Calculated properties

rev-vdW-DF2 predicts that an ordered monolayer of the phosphonic acid C8H19O3P (R-PO(OH)2 → RPO3H* + ½ H2, R = octyl) on bare Al(111) surface (2-molecule cell, 4.15 molecules/nm²) (remark: not checked against measurements) has a WF of the uncoated surface of 4.23 eV.

BEEF-vdW on rev-vdW-DF2 geometries predicts that an ordered monolayer of the sulfonic acid C8H18O3S (R-SO3H → RSO3* + ½ H2, R = octyl) on bare Ir(111) surface (2-molecule cell, 4.49 molecules/nm²) (remark: not checked against measurements) has a WF of the uncoated surface of 5.72 eV.

optB88-vdW on rev-vdW-DF2 geometries predicts that an ordered monolayer of the amine C12H27N (R-NH2 → RNH2*, R = dodecyl) on bare Nb(110) surface (2-molecule cell, 3.72 molecules/nm²) (remark: not checked against measurements; noisy by about 0.05 eV) has a WF of the uncoated surface of 4.70 eV.

BEEF-vdW on rev-vdW-DF2 geometries gives an ordered monolayer of the carboxylic acid C9H18O2 (R-COOH → RCOO* + ½ H2, R = octyl) on bare θ-TaN(0001), ending in Ta (4.48 molecules per nm², 1 per cell) (remark: not checked against measurements) a WF of the uncoated surface of 5.26 eV.